First-principles data

With GGA-PBE, we obtain for CsI (Fm-3m) (-1.5% biaxial strain in the (001) plane) a lowest zone-centre optic mode frequency (negative when imaginary) of 50.87 cm^-1.
With GGA-PBE, we obtain for NaNbO₂ (P6̄m2, hexagonal) a DOS within ~0.4 eV of EF of 0.546 states/eV per atom and an E − E(P63/mmc ordering) of 594.5 meV per atom.